First-principles data

Within PET-OMAD-S (machine-learned potential), B3NPAs in P3m1 is found to have a lowest optical phonon frequency at Γ (imaginary shown as negative) of 154.8 cm-1.
orthorhombic CuInSiO4 in I212121, No. 24 (at 3 GPa) was studied in MACE-MPA-0 (machine-learned potential) (remark: doubtful: it relaxed to a cell whose proportions differ from the given one's by over 8%), where its V/N equals 12.5 Å³/atom.
Within vdW-DF-C09, trigonal RuNiBi2 in P-3m1, No. 164 is found to have a V/N of 20.2 Å³/atom.
tetragonal ordered CoGa0.5Al0.5 in P4/mmm, No. 123 (+0.8% biaxial strain in the (100) plane) was studied in PET-MAD-S 1.6 (machine-learned potential), where its strain energy E_s equals 1.337 meV per atom and its mean in-plane stress σ_∥ (positive = tensile) equals 2.431 GPa.
Within r²SCAN, wurtzite MgO in P63mc (on the lattice of ZnO) is found to have a computed electronic band gap of 4.30 eV. In experiments on unstrained MgO (Fm-3m), the band gap is 7.7 eV (approximate).
Within GGA-PBE, monoclinic In5GaSb6 in C2/m, No. 12 is found to have a heat of formation of 0.02 eV/atom.
tetragonal SrCoSO2 in P4/mmm, No. 123 was studied in GGA-PBE, where its unit-cell edge length a equals 3.943 Å, its unit-cell parameter c equals 4.708 Å, its calculated density equals 4.777 g/cc and its mean distance to the closest neighbouring atom equals 2.212 Å.
trigonal ordered In0.25Ga0.25Al0.5N in P3m1, No. 156 was studied in HSE06@PBE, where its computed electronic band gap equals 2.28 eV.